Computed values

Task: estimate the r²SCAN+rVV10 shifted to the HSE06 gap result for Eu2SI2 (R-3m).
Answer: calculated onset above band gap 0.19 eV, onset of direct absorption at 10 per μm 1.78 eV, direct absorption at 589 nm 28 per μm and efficiency of an ideal solar cell 0.5 μm thick by direct absorption 23.9 %